First-principles data

A surface O atom (bonded to 2 Hf, and to Mo of the adsorbate; accepting an H bond from O; 0.4 Å below the adsorbate-free surface's top heavy atom) beside intact adsorbed MoO2Cl2 on aminated (001) surface of monoclinic HfO2 with 3.8 bridging NH2 and 3.8 bridging OH groups per nm² (adsorbed at a surface density of 0.95 × 10¹⁴ per cm²) was studied in r2SCAN on r2SCAN+rVV10 geometries (remark: the surface is metastable, as it has a lower form), where its Bader effective charge of oxygen in the ground state equals -1.24 e and its q_Bader(O) with the core hole (hole charge included) equals -0.79 e.
Within r2SCAN-D4//ωB97X-D3(BJ), the gas-phase dissociative electron attachment e⁻ + TiCl4(NCMe) → TiCl3(NCMe)⁻ (rearranged) + Cl (NCMe: acetonitrile) (remark: not checked against measurements) is found to have a thermochemical threshold at 0 K of 0.97 eV.
the reaction TiCpCl3* → TiCpCl2* + Cl* on Al-terminated γ-TiAl(110) precovered with 7.3 CH3 per nm² (slab area 1.37 × 10⁻¹⁴ cm² per cell) was studied in harmonic transition-state theory on rev-vdW-DF2 (remark: this method missed its lab check on clean surfaces' barriers; the surface itself rearranges; the layer rearranges into a lower form than its reference; counts from the reactant's rearranged layer; may be too fast, as any rise to the separated fragments isn't counted), where its decadic logarithm of the forward rate coefficient in s⁻¹ at 200 °C equals -0.3, its decadic logarithm of the forward rate coefficient in s⁻¹ at 300 °C equals 1.8 and its decadic logarithm of the forward rate coefficient in s⁻¹ at 400 °C equals 3.3.
A chromium-on-aluminum substitution in α-Al2O3 (charge -1, spin 2, about C1 symmetry, nucleus: O with 3 Al at 1.80 to 1.91 Å and 1 Cr at 2.02 Å, 2.02 Å from the atom with the most spin) was studied in hybrid DFT (HSE06), where its ¹⁷O isotropic hyperfine coupling constant equals -4.39 MHz, its anisotropic part b of the ¹⁷O hyperfine interaction (A∥ = a_iso + 2b) equals -0.46 MHz, its ¹⁷O quadrupolar coupling constant C_Q equals 2.20 MHz, its η_Q equals 0.86, its Voronoi spin population of the atom equals 0.062 electrons and its spin-up minus spin-down s occupation in the atom's PAW sphere equals 0.002 electrons.
Within RPBE//rev-vdW-DF2, the reaction AlH2(acac)* → AlH2* + acac* on Al-terminated Ni2Al3(10-11) (acac: acetylacetonate) (remark: the saddle has no imaginary mode on a rigid slab; the barrier may be far too high, as the path may not begin at the reactant's lowest pose) is found to have a transition-state energy referenced to the vapor-phase reactant of -0.56 eV.
a shorted capacitor of tetragonal (P4mm) KNbO3 (001) between Rh(001) electrodes (16 cation planes thick, ending in NbO2 below and KO above, fcc Rh strained to fit the film, abrupt single-domain model, polarized toward the top interface, reached by spontaneous reversal from the opposite polarity) was studied in PBEsol on r2SCAN+rVV10 geometries (remark: not checked against measurements; a band edge is near the Fermi level in r2SCAN+rVV10, so carriers may spill into the film), where its out-of-plane electric field in the film (negative when opposite to the polarization) equals -0.4 MV/cm.
C on N's site next to N on O's site in Si2N2O [Cmc21] (charge +1, spin 1/2, about C1 symmetry, nucleus: Si with 1 O at 1.62 Å and 3 N at 1.72 to 1.76 Å, 5.57 Å from the atom with the most spin) was studied in hybrid DFT (HSE06) (remark: the isotropic part lacks core polarization), where its eigenvalue of A(²⁹Si) closest to zero equals -6.80 MHz, its ²⁹Si principal hyperfine coupling constant (intermediate in magnitude) equals -6.87 MHz and its largest-magnitude principal value of the ²⁹Si hyperfine tensor equals -9.52 MHz.
Within RPBE on rescaled r2SCAN geometries, P_{i} diffusion in IrSi [#62] (at the energy minimum P displaces one Si atom and sits on its lattice site) (remark: not checked against measurements; the lowest interstitial has a host atom off its site, which may take a high barrier to reach; in the undisturbed crystal it would dissolve less, bind to vacancies more strongly and perhaps move faster; one hop wasn't confirmed by a DFT saddle, so a barrier may be higher) is found to have a classical energy barrier to three-dimensional migration (no ZPE) of 1.50 eV and a 3D diffusion barrier with r2SCAN zero-point correction of 1.49 eV.
bond scission in Mo(NH3)I3* to give MoI3* and NH3* on a β-Mo2N(001) slab terminated by Mo and N atoms was studied in harmonic transition-state theory on optB88-vdW//rev-vdW-DF2 (remark: the same calculation in rev-vdW-DF2 missed its lab check on barriers; close to its periodic image, so may depend on the cell's size; no saddle, as the path falls straight to the products; further bonds break past the saddle), where its decadic logarithm of the forward rate coefficient in s⁻¹ at 200 °C equals 10.1, its decadic logarithm of the forward rate coefficient in s⁻¹ at 300 °C equals 10.6 and its decadic logarithm of the forward rate coefficient in s⁻¹ at 400 °C equals 10.9.
Within LAK on r2SCAN geometries, an O atom (bonded to 3 In and 1 Zn; 3.41 Å from the defect) at interstitial H (charge -1; as a hydroxyl; nearest metals In at 2.6 Å, In at 2.6 Å, In at 2.7 Å, Zn at 2.9 Å and In at 2.9 Å) in amorphous InZnO_x (In/Zn = 5/1) (remark: such values missed their lab check; a learned potential made the glass; it may ionize in a larger cell; metals trap two of the electrons, and in HSE06 such forms are almost never as stable as charge +1; includes a lasting rearrangement of the glass) is found to have a ¹⁷O NMR quadrupolar coupling parameter C_Q of 2.73 MHz.
Al on B's site next to Si on B's site in h-BN [P63/mmc] (at the measured lattice, charge 0, spin 1/2, about C1 symmetry, nucleus: Si with 3 N at 1.68 to 1.71 Å, part of the defect and with the most spin) was studied in hybrid DFT (HSE06), where its Voronoi spin population of the atom equals 0.585 electrons, its spin-up minus spin-down s occupation in the atom's PAW sphere equals 0.085 electrons, its PAW-sphere p spin population of the atom equals 0.170 electrons and its atomic d spin population ρ_d (PAW sphere) equals 0.015 electrons.
Within harmonic transition-state theory on r2SCAN+rVV10//rev-vdW-DF2, the CHCHCHCHCCH* + O* → CHCHCCHCCH* + OH* step on the (100) surface of Ir (remark: the same calculation in rev-vdW-DF2 missed its lab check on barriers) is found to have a base-10 logarithm of the per-site forward rate constant in s⁻¹ at 200 °C and unit coverages of 0.9, a base-10 logarithm of the per-site forward rate constant in s⁻¹ at 300 °C and unit coverages of 3.0, a base-10 logarithm of the per-site forward rate constant in s⁻¹ at 400 °C and unit coverages of 4.5 and a lg(k_rev/s⁻¹) at 300 °C, site-normalised, unit coverages of 0.6.
Within r2SCAN-D4//ωB97X-D3(BJ), the ligand exchange Ti(CH3CH(CH3)O)4 + Si2H6 → TiH(CH3CH(CH3)O)3 + CH3CH(CH3)OSiH2SiH3 in the gas phase (remark: not checked against measurements) is found to have a heat of reaction ΔH at 298 K of 79.7 kJ mol⁻¹.
An O atom (bonded to 1 In and 3 Zn; 3.09 Å from the defect) at interstitial H (charge -1; as a hydroxyl; nearest metals Zn at 2.0 Å, Zn at 2.3 Å, Zn at 2.5 Å, Zn at 2.5 Å and Zn at 2.8 Å) in amorphous InZnO_x (In/Zn = 1/5) was studied in DFT (r2SCAN) (remark: not checked against measurements; a learned potential made the glass; it may ionize in a larger cell; metals trap two of the electrons, and in HSE06 such forms are almost never as stable as charge +1; without the cell's charged background, about 0.2 eV higher per unit of positive charge; with the core hole its sign may differ), where its O 1s binding energy shift in the initial-state approximation, relative to the O mean in the pristine film equals 0.18 eV and its initial-state chemical shift of the O 1s XPS binding energy from the same atom's defect-free value equals 0.07 eV.
The nearest metal to an H on metal at two interstitial H from a split H2 (charge 0) in amorphous InZnO_x (In/Zn = 2/1) was studied in LAK on r2SCAN geometries (remark: such values missed their lab check; a learned potential made the glass), where its magnitude of the ⁶⁷Zn quadrupole coupling constant C_Q, averaged over 4 sites where the metal is Zn equals 18.5 MHz, its smallest magnitude of C_Q = e²qQ/h for ⁶⁷Zn among 4 sites where the species is Zn equals 15.4 MHz, its unsigned ⁶⁷Zn QCC (C_Q), max. over 4 Zn sites equals 22.2 MHz and its variability (1 SD) in the magnitude of the ⁶⁷Zn QCC (C_Q) across 4 Zn-occupied sites equals 3.4 MHz.
gaseous WH(CH3N(CH3)NH)Cp2 was studied in ωB97X-D3(BJ), where its molecular dipole moment equals 1.08 D.